formula; symmetry; system; theory; remark; result; experimental value
pyrite-type NiAs2; Pa-3; -; PET-OMAD-S (machine-learned potential); -; "shear modulus (Hill average) 53.43 GPa; Young's modulus (Hill average) 139.9 GPa; elastic constant C11 214.6 GPa; elastic constant C12 76.26 GPa; elastic constant C44 44.92 GPa; Poisson's ratio (Hill average) 0.309"; -
rocksalt BaS; Fm-3m; at a pressure of 0.5 GPa; DFT-LDA; -; static permittivity 14.0; BaS (Fm-3m) at ambient pressure: static permittivity 11.3
LuNi2Ga2; I4/mmm; -; DFT (PBEsol); -; volume 15.3 Å³ per atom; -
LaAlGe; I41md; at a pressure of 1 GPa; DFT (PBEsol); doubtful; density of states within about 0.2 eV of the Fermi level 0.175 states/eV per atom; -